Simulation summary

| crystal | system | functional | remark | ¹⁷O quadrupolar coupling constant C_Q [MHz] |
|---|---|---|---|---|
| InGaZnO4 with an amorphous structure | O atom (bonded to 1 In and 3 Zn; 3.05 Å from the defect) at interstitial H (charge -1; as H on metal; nearest metals Zn at 1.7 Å, Zn at 1.7 Å, Ga at 2.2 Å, In at 2.8 Å and In at 3.0 Å) | HSE06 on r²SCAN geometries | such values missed their lab check; a learned potential made the glass; usually not the lowest form at this charge | -2.02 |